La₂PI in R-3m, No. 166 | linear response in PBEsol | EPC constant λ 0.26
Pd₂YCa in Fm-3m, No. 225 | linear response in PBEsol | EPC constant λ 0.23
Bi₂Pt₃ in R-3m, No. 166 | linear response in PBEsol | EPC constant λ 0.36
SrSiH in R-3m, No. 166 | linear response in r2SCAN | EPC constant λ 0.38